DFT results

Calculations on the reaction O-[C3H9Si]* + NiCp2 → O-Ni(C5H5)* + [C3H9Si]C5H5 (NiCp2 = bis(cyclopentadienyl)nickel) at a full inhibitor layer of (dimethylamino)trimethylsilane (bound by SiMe3(NMe2) + H* → SiC3H9* + C2H7N; 0.7 per nm²) on methylated a-SiO2 slab modeling SiOCH, bearing 2.8 Si-CH3 groups and 1.4 OH groups per nm² (surface cell area 1.45 nm²) with r²SCAN+rVV10 (remark: an unconfirmed saddle; its electronic state is in doubt; one patch of a glass that a learned potential made; the slab may have a lower form) yield an interatomic distance between the reacting silicon and carbon atoms at the transition state of 2.21 Å, an interatomic distance between the reacting nickel and oxygen atoms at the transition state of 1.98 Å, an interatomic distance between the reacting silicon and oxygen atoms at the transition state of 2.03 Å, a reacting nickel–carbon distance at the transition state, shortest of 5 of 2.04 Å and a longest reacting Ni–C bond distance in the transition-state structure, of 5 of 3.48 Å.